- K<sub>2</sub>LiAgSe<sub>2</sub> in P-4m2: vdW-DF ΔE<sub>mix</sub> vs. P4/nmm KAgSe and P4/nmm KLiSe 5.144 meV per atom